Calculated properties

* CuBa<sub>2</sub>Si<sub>2</sub>O<sub>7</sub> in P-42<sub>1</sub>m, Sb on the Si site (SbSi), 1 out of 8: hybrid DFT (HSE06) theoretical gap between filled and empty levels 0.147 eV, net spin moment of the cell 3 μB, largest spin moment on one atom 0.779 μB